Calculated properties

[PBEsol+DMFT] Co4Fe (I4/m): maximum PM-phase persistent d-shell moment = 1.611 μB, max. d-shell μ_inst = 2.297 μB, mass enhancement m*/m = 2.370